Task: estimate the r2SCAN meta-GGA result for monoclinic Co2Rh2IrPt2 (C2/m).
Answer: elastic constant (C11) 401 GPa, elastic constant (C12) 199 GPa, elastic constant (C13) 150 GPa, elastic constant (C22) 317 GPa, elastic constant (C23) 216 GPa and elastic constant (C33) 387 GPa

Q: What does r2SCAN meta-GGA give for Y3Ir2Si4 (C2/m)?
A: The elastic constant (C46) is 0.7 GPa.

Q: What does r2SCAN meta-GGA give for tetragonal ScIn2 (I4_1/amd)?
A: The elastic constant (C11) is 112 GPa, the elastic constant (C12) is 47.3 GPa, the elastic constant (C13) is 47.7 GPa, the elastic constant (C33) is 106 GPa, the elastic constant (C44) is 38.5 GPa and the elastic constant (C66) is 49.6 GPa.

Q: What does r2SCAN meta-GGA give for monoclinic YAu3Al (P2_1/m)?
A: The elastic constant (C11) is 133 GPa, the elastic constant (C12) is 106 GPa, the elastic constant (C13) is 95.5 GPa, the elastic constant (C22) is 153 GPa, the elastic constant (C23) is 84.9 GPa and the elastic constant (C33) is 192 GPa.

Task: estimate the r2SCAN+rVV10 result for monoclinic Sn2Te5 (C2/m).
Answer: elastic constant (C44) 14.6 GPa, elastic constant (C55) 10.9 GPa, elastic constant (C66) 11.8 GPa, elastic constant (C15) 7.3 GPa, elastic constant (C25) -5.8 GPa and elastic constant (C35) -1.2 GPa

Task: estimate the r2SCAN meta-GGA result for monoclinic La3Pd2Ge4 (C2/m).
Answer: elastic constant (C46) 0.3 GPa

Task: estimate the r2SCAN meta-GGA result for cubic Ba2InOsO6 (Fm-3m).
Answer: elastic constant (C11) 286 GPa, elastic constant (C12) 98.2 GPa and elastic constant (C44) 82.2 GPa

Task: estimate the r2SCAN meta-GGA result for monoclinic KSmPdO3 (C2/m).
Answer: elastic constant (C11) 230 GPa, elastic constant (C12) 69.5 GPa, elastic constant (C13) 39.9 GPa, elastic constant (C22) 278 GPa, elastic constant (C23) 35.3 GPa and elastic constant (C33) 87.5 GPa

Q: What does r2SCAN+rVV10 give for monoclinic K2CeBr2Cl4 (C2/m)?
A: The elastic constant (C46) is 0.3 GPa.

Task: estimate the r2SCAN meta-GGA result for Bi12O16F5 (P-1).
Answer: elastic constant (C11) 91.7 GPa, elastic constant (C12) 41.6 GPa, elastic constant (C13) 39.3 GPa, elastic constant (C22) 92.1 GPa, elastic constant (C23) 36.7 GPa and elastic constant (C33) 70.0 GPa

Task: estimate the r2SCAN meta-GGA result for monoclinic Mg4Ga5 (C2/m).
Answer: elastic constant (C46) 0.4 GPa

Task: estimate the r2SCAN+rVV10 result for Zn2GaCr3Te8 (R-3m).
Answer: elastic constant (C11) 99.2 GPa, elastic constant (C12) 40.1 GPa, elastic constant (C13) 35.9 GPa, elastic constant (C33) 107 GPa, elastic constant (C44) 25.0 GPa and elastic constant (C14) 6.0 GPa